With DFT-PBEsol, we obtain for V₂WSi₆ (C222, no. 21) a θD^el of 701.3 K.

With PET-OMat-S (machine-learned potential), we obtain for Sr₂AgBi (P4/mmm, no. 123) (P4/mmm chemical order, 33% hetero-pairs) a total energy with respect to the Fm-3m-ordered phase of 85.86 meV per atom.

Calculations on MgFe₂B₂ (I4/mmm, no. 139) with DFT-PBEsol (remark: not the ground state) yield an incompressibility of 205 GPa.

With DFT-PBEsol, we obtain for YIrFeB₂ (I-4m2, no. 119) an E_form of -0.6 eV atom⁻¹.